Computed values

- monoclinic InGa5Te3Se3 (Cm): rev-vdW-DF2 calculated smallest direct gap 0.702 eV